DFT results

r²SCAN with semicore states gives an O atom (bonded to 1 Ga and 2 Zn at 1.90 to 1.96 Å) in amorphous InGaZnO4 of low density (5.24 g/cm³) (defect-free, quenched sample 6) (remark: such values missed their lab check; a learned potential made the glass) a ¹⁷O quadrupole coupling C_Q (eQV_zz/h) of -2.82 MHz.